DFT results

ZnIn$_2$GeN$_4$ (Pmn2$_1$), species: N2, start: crystal
functional: r2SCAN
mass that the first step gives off as N2: 6.6 %

DyNi4Al (Cmmm), (110) surface
functional: learned potential, on a structure that it relaxed and DFT didn't
adsorption energy of H by a learned potential, on a structure that it relaxed and DFT didn't: -0.90 eV